Computed values

YSc2N3 (No. 164) was studied in hybrid DFT (HSE06), where its calculated band gap equals 0.91 eV. Ca2MgI6 (No. 162) was studied in hybrid DFT (HSE06), where its calculated band gap equals 4.35 eV. Within hybrid DFT (HSE06), Y2AgP2O (No. 12) is found to have a calculated band gap of 0.34 eV. LiSr2CeTe4 (P2/m) was studied in hybrid DFT (HSE06), where its calculated band gap equals 1.63 eV. Within DFT (r2SCAN), BiCuNiSe3 (No. 19) is found to have a calculated band gap of 0.32 eV. Within hybrid DFT (HSE06), TlBaIO6 (No. 163) is found to have a calculated band gap of 3.27 eV. C20H12ClO2PS (P-1) was studied in hybrid DFT (HSE06), where its calculated band gap equals 3.45 eV. Within hybrid DFT (HSE06), LaCoPdGe2 (No. 119) is found to have a calculated band gap of 0.00 eV.